Simulation summary

TaK2SbO6 (space group Fm-3m)
functional: PBE
lowest optical phonon at the zone centre (negative if imaginary): 144.2 cm⁻¹

ordered WGe0.5Si0.5 (space group P-6m2)
functional: PET-MAD-S 1.6 (machine-learned potential)
lowest optical phonon at the zone centre (negative if imaginary): 154.6 cm⁻¹

GaBP2 (space group R3m)
functional: SevenNet-0 (machine-learned potential)
lowest optical phonon at the zone centre (negative if imaginary): 130.5 cm⁻¹

Hf4Pt3NiGe4 (space group R3m)
functional: MACE-MPA-0 (machine-learned potential)
lowest optical phonon at the zone centre (negative if imaginary): 45.35 cm⁻¹

TaRuNi2 (space group P4/mmm)
functional: PBE
lowest optical phonon at the zone centre (negative if imaginary): 136.1 cm⁻¹

Nb2CAl MAX phase (space group P63/mmc)
functional: SevenNet-0 (machine-learned potential)
lowest optical phonon at the zone centre (negative if imaginary): 50.91 cm⁻¹

ordered In0.5Ga0.5As0.5Sb0.5 (space group R3m), external pressure of 2 GPa
functional: PET-OMat-S (machine-learned potential)
lowest optical phonon at the zone centre (negative if imaginary): 36.60 cm⁻¹

ZnO (space group F-43m), +2% biaxial strain in the (111) plane
functional: Tersoff (force field)
lowest optical phonon at the zone centre (negative if imaginary): 633.4 cm⁻¹

ordered Sn0.5Ge0.5O2 (space group Cmmm), sheared by +1.8% between the [001] and [010] axes
functional: PBE
lowest optical phonon at the zone centre (negative if imaginary): 89.98 cm⁻¹

ScLa (space group P4/mmm), (001) biaxial strain, ε_∥ = +2%, ε_⊥ = 0
functional: optB88-vdW
lowest optical phonon at the zone centre (negative if imaginary): 141.6 cm⁻¹

GeSi7 (space group P-43m), -2% uniaxial strain along [111]
functional: MACE-MPA-0 (machine-learned potential)
lowest optical phonon at the zone centre (negative if imaginary): 126.9 cm⁻¹

NbP (space group P-6m2), +1% (0001) biaxial strain
functional: PET-OMAD-S (machine-learned potential)
lowest optical phonon at the zone centre (negative if imaginary): 355.3 cm⁻¹